DFT results

Calculations on a perovskite SrTiO₃ supercell of 4 formula units with 1 Ti replaced by Y and 1 H added interstitially (lowest arrangement found, stress-free, space group P1) with r²SCAN+rVV10 (remark: not checked against measurements) yield a Ti-site ECoN of 5.3, a maximum titanium offset with respect to its site in the ideal structure of 0.25 Å, a mean yttrium–ligand distance of 2.218 Å, a minimum Y bond distance d_min of 2.187 Å, an Y-site ECoN of 6 and a maximum yttrium offset with respect to its site in the ideal structure of 0.07 Å.
Calculations on a rutile TiO₂ supercell (8 formula units) with 1 Al substituting for Ti and 1 F for O (lowest arrangement found, stress-free, space group Cm) with r²SCAN+rVV10 (remark: not checked against measurements) yield a Ti-site ECoN of 5.7, a maximum titanium offset with respect to its site in the ideal structure of 0.22 Å, a maximum oxygen offset with respect to its site in the ideal structure of 0.08 Å and a maximum fluorine offset with respect to its site in the ideal structure of 0.09 Å.
Calculations on anatase-type TiO₂ with Ti-site co-doping by 2 Sc and 2 Sb per 8 formula units (lowest arrangement found, stress-free, space group P2221) with r²SCAN+rVV10 (remark: not checked against measurements) yield a Ti-site ECoN of 5.8, a maximum titanium offset with respect to its site in the ideal structure of 0.06 Å, a mean antimony–ligand distance of 1.977 Å, a minimum Sb bond distance d_min of 1.976 Å, a Sb-site ECoN of 6 and a maximum antimony offset with respect to its site in the ideal structure of 0.01 Å.
With r²SCAN+rVV10, we obtain for HfO₂, tetragonal, S.G. P42/nmc, 6.25% of cation sites occupied by Ti (clamped to the polar phase's (001) plane at -1% biaxial strain, in its own lowest orientation, one quasi-random Hf30Ti2O64 cell) (remark: the tetragonal cell is distorted, and is tetragonal only on average) an effective coordination of Ti atoms of 5.3, a mean Ti bond length of 1.946 Å, an effective coordination of Hf atoms of 6.6, a mean Hf bond length of 2.119 Å, an effective coordination of O atoms of 3.3 and a mean O bond length of 2.106 Å.
Calculations on a rutile TiO₂ supercell (8 formula units) with 1 Al substituting for Ti and 1 F for O (lowest arrangement found, (101) film clamped to the lattice of RuO2, space group P1) with r²SCAN+rVV10 (remark: not checked against measurements; for one orientation of the dopants) yield a Ti-site ECoN of 5.7, a maximum titanium offset with respect to its site in the ideal structure of 0.21 Å, a maximum oxygen offset with respect to its site in the ideal structure of 0.09 Å and a maximum fluorine offset with respect to its site in the ideal structure of 0.10 Å.
Calculations on anatase TiO2 with 2 La for Ti and 2 interstitial Li in 8 formula units (lowest arrangement found, stress-free, space group P-1) with r²SCAN+rVV10 (remark: not checked against measurements; the anatase cell is partly reconstructed) yield a Ti-site ECoN of 5.2, a maximum titanium offset with respect to its site in the ideal structure of 0.96 Å, a maximum oxygen offset with respect to its site in the ideal structure of 1.27 Å, a mean lithium–ligand distance of 1.921 Å, a minimum Li bond distance d_min of 1.900 Å and a Li-site ECoN of 5.
Calculations on Hf₀.₅Zr₀.₅O₂:Ti (Pca2₁, Ti on 6.25% of cation sites) ((001) film at +2% biaxial strain, one quasi-random Hf15Zr15Ti2O64 cell) with r²SCAN+rVV10 yield an effective coordination of Ti atoms of 5.4, a mean Ti bond length of 1.981 Å, an effective coordination of Hf atoms of 6.5, a mean Hf bond length of 2.134 Å, an effective coordination of Zr atoms of 6.5 and a mean Zr bond length of 2.151 Å.
Calculations on rutile TiO₂ with 1 Ti replaced by Pb and 1 oxygen vacancy in a supercell of 8 formula units (lowest arrangement found, stress-free, space group Cm) with r²SCAN+rVV10 (remark: not checked against measurements; the rutile cell is partly reconstructed) yield a Ti-site ECoN of 5.2, a maximum titanium offset with respect to its site in the ideal structure of 0.42 Å and a maximum oxygen offset with respect to its site in the ideal structure of 0.25 Å.
With r²SCAN+rVV10, we obtain for rutile TiO₂ with 2 Ti replaced by Bi and 1 oxygen vacancy in a supercell of 12 formula units (lowest arrangement found, stress-free, space group Pm) (remark: not checked against measurements; the rutile cell is partly reconstructed; the rutile cell can't hold a distortion that may lower it; its symmetry isn't settled) a Ti-site ECoN of 5.1, a maximum titanium offset with respect to its site in the ideal structure of 1.12 Å and a maximum oxygen offset with respect to its site in the ideal structure of 0.64 Å.
With r²SCAN+rVV10, we obtain for perovskite SrTiO3 with 2 N for O and 1 O vacancy in 8 formula units (lowest arrangement found, stress-free, space group Pm) (remark: not checked against measurements) a Ti-site ECoN of 5.6, a maximum titanium offset with respect to its site in the ideal structure of 0.17 Å, a maximum oxygen offset with respect to its site in the ideal structure of 0.33 Å and a maximum nitrogen offset with respect to its site in the ideal structure of 0.18 Å.
With r²SCAN+rVV10, we obtain for a perovskite SrTiO₃/SrSnO₃ (001) superlattice (1 and 1 cation planes in turn, stress-free, space group P1) (remark: not checked against measurements; its symmetry isn't settled) a Ti-site ECoN of 5.8, a maximum titanium offset with respect to its site in the ideal structure of 0.08 Å, a mean tin–ligand distance of 2.041 Å, a minimum Sn bond distance d_min of 2.028 Å, a Sn-site ECoN of 6 and a maximum tin offset with respect to its site in the ideal structure of 0.02 Å.
With r²SCAN+rVV10, we obtain for the perovskite modification of BaTiO₃ ((111) film clamped to the lattice of SrRuO3, space group R3m) (remark: not checked against measurements) a Ti-site ECoN of 5.5, a maximum titanium offset with respect to its site in the ideal structure of 0.14 Å and a maximum oxygen offset with respect to its site in the ideal structure of 0.01 Å.